Formula & Symmetry & Case & Method & Remark & Result \\
\hline
the reaction CH3NH2* → CH2NH2* + H* on Si-terminated TaSi2(10-12) & - & - & optB88-vdW//rev-vdW-DF2 & not checked against measurements & ΔE of reaction with adsorbates at infinite separation -0.27 eV \\
[Ga(C$_2$H$_8$N$_2$)(H$_2$O)$_4$]³⁺ in aqueous solution & - & octahedral, singlet, ligand bound by 2 amine N; ligand, in any protonation state: ethylenediamine & ωB97M-V/SMD//B3LYP-D4 with 12 explicit outer waters & - & total outer-water charge (IAO) 0.77 e \\
SiO$_2$ on (001)-oriented Si (structure model 3) & - & Si dangling bond (backed by three Si, a centre of the Pb family) near the interface, located in Si, interface 1 at a distance of 0.9 Å & TASK & one site in one model; shallow levels aren't counted & energetically favored charge state with E$_F$ at the VBM of silicon 0.00 e; q at E$_F$ = E$_{CBM}$ of Si -1 e \\
VSi2 & P6222 & interstitial O & RPBE & not checked against measurements & formation energy above that of the most favorable O site, at the V-rich extreme where the formation energy of a native defect falls to zero 0.54 eV; formation energy above that of the most favorable O site, at the Si-rich extreme where the formation energy of a native defect falls to zero 1.73 eV; defect formation energy relative to the lowest-energy O site, with chemical potentials halfway between their extremes 0.11 eV \\
α-cristobalite SiO$_2$(101) with 4.9 Cl per nm² and adsorbed SiCl$_4$ & - & undissociated, 0.61 molecules/nm² & RPA@PBEsol//r²SCAN+rVV10 & not checked against measurements & ΔE$_{ads}$ (negative means binding) -0.25 eV \\
Si(100)-(2×1), with one H on each dimer atom & - & etch step (*Si)2(*SiH)Si(OH) + H2O(g) → (*Si)(*SiH)Si(OH)2 + *SiH (H2O breaking the Si-Si back bond), 1.18 nm² cell & r²SCAN+rVV10 & this method missed its lab check on barriers & forward barrier from the adsorbed state 1.61 eV; relative TS energy (separated reactants = 0) 1.10 eV; reverse activation energy 1.47 eV \\
La-doped rutile TiO$_2$ with 2 La replacing Ti and 1 O vacancy per 16 formula units & - & stress-free P1 cell, most stable atomic arrangement found, axes from the ideal rutile unit cell (a ≤ b) & PBEsol on r²SCAN+rVV10 geometries & this method missed its lab check; the rutile cell is partly reconstructed; the rutile cell can't hold a distortion that may lower it & optical dielectric constant ε$_{opt}$ (E ∥ a) 6.04; ε$_∞$ (E ∥ b) 6.07; cc component of the high-frequency dielectric tensor ε$_∞$ 6.83 \\
Sn in place of one Ni atom in the top plane of the Ni-terminated δ-Ni2Si(100) surface & - & axes b < a < c & rev-vdW-DF2 & this method missed its lab check on pure metals & solute segregation energy (zero at the corresponding site 4.4 Å deep, negative where this site is more stable) -3.61 eV \\